Simulation summary

According to RPBE, a pair made of substitutional aluminum and substitutional arsenic in diamond-cubic germanium (space group No. 227) (exp. lattice, q = 0, C3v) has a mean distance from Al to 3 Ge neighbours (for the defect's Al, 64-site cell, one k-point) of 2.434 Å.